Computed values

bare Cu(111) surface, ordered monolayer of the amine C6H7N (R-NH2 → RNH2*, R = phenyl), surface density 4.55 molecules per nm², 2 in each cell by BEEF-vdW on rev-vdW-DF2 geometries (remark: not checked against measurements) => bare-substrate work function 4.98 eV